Within SevenNet-0 (machine-learned potential), tetragonal Mo2CrWMn2Al2 (P-4m2, #115) is found to have a ΔH_mix relative to MoCrMnAl (F-43m) and MoWMnAl (F-43m) of -0.734 meV/atom.